Crystal & Space group & Case & Functional & Remark & Result \\
\hline
CdP2 & Pna21 & (100) surface & r2SCAN+rVV10 & - & IE (semilocal DFT) 4.83 eV; electron affinity χ from a semilocal functional 3.24 eV \\
TiTa2O3 & P4/mmm & - & DFT (r2SCAN) & - & average volume per atom 12.0 Å³/atom \\
tetragonal Al7ZnRu5 & I4mm & - & DFT (PBEsol) & - & modulus of elasticity in shear 107 GPa; Young's modulus 270 GPa \\
LiBa24Sb6I29 & Cm & - & HSEsol & - & average volume per atom 49.4 Å³/atom \\
trigonal TiSc3C2 & P-3m1 & - & DFT (r2SCAN) & - & incompressibility 98 GPa \\
monoclinic Al22GdSi6BO48 & Pm & - & DFT (r2SCAN) & the magnetic order is undecided & net magnetization 0.09 μB per atom \\
tetragonal Al2GaInN4 & I-42m & - & DFT (r2SCAN) & - & average volume per atom 11.8 Å³/atom \\
monoclinic NbLiSiO5 & P21/c & - & DFT (r2SCAN) & - & ΔE_f -2.88 eV/atom \\